{"formula": "C21H18O7", "sg": "P1", "xc": "r2SCAN+SOC", "hole-band spin splitting [meV]": 0.00, "conduction-band spin splitting [meV]": 0.00}